triclinic KIn$_{2}$TaCl$_{8}$ [P$\bar{1}$]; r²SCAN+rVV10; single-layer electron affinity: 4.67 eV; layer thickness z$_{max}$ − z$_{min}$ from atomic coordinates: 3.09 Å; bulk layer spacing d: 5.08 Å; shortest distance between atoms in adjacent layers: 3.36 Å
cubic Mg$_{3}$ZnS$_{4}$ [P$\bar{4}$3m], S vacancy (V$_{\mathrm{S}}$); r²SCAN with HSE06 band edges; number of unpaired electrons (q = +2): 0.00; number of unpaired electrons (q = +1): 1; number of unpaired electrons (q = 0): 0.00; number of unpaired electrons (q = -1): 1
trigonal Pt$_{2}$In$_{3}$(01$\bar{1}$1) slab [P$\bar{3}$m1], In-terminated, with Pt beneath; r2SCAN; γ$_{surf}$: 0.87 J m⁻²
monoclinic Cu$_{2}$CoSiO$_{5}$(11$\bar{1}$) slab [C2/m], terminated by a half layer of Cu, with Cu and O beneath, from the bulk band edges; r²SCAN+U; ionization potential: 5.91 eV